First-principles data

* LiGaO2 (Pna21), (100) surface, 8.1 Å film: r2SCAN calculated electronic band gap 2.44 eV; vs measured: bulk LiGaO2 (orthorhombic, Pna21): band gap = 5.6 eV
* chalcopyrite InCuSe$_2$ (1 1 0) surface (I$\bar{4}$2d, #122), thickness t = 8.3 Å: PBE calculated electronic band gap 0.61 eV; vs measured: bulk InCuSe2 (I-42d): band gap = 1.06 eV
* Heusler GaPd$_2$Li (1 1 0) surface (Fm$\bar{3}$m, #225), thickness t = 6.3 Å: PBEsol calculated electronic band gap 0.00 eV
* Sc3InN4 (C2/m): HSE06 calculated electronic band gap 2.06 eV